Simulation summary

InGaAsSb in P3m1, (11-20) surface plane, 6.5-Å-thick slab / DFT (PBEsol) / ionization potential: 5.05 eV
MoS2, neutral S vacancy in a sheet, 36-atom cell / DFT (PBE) / ionization potential: 5.80 eV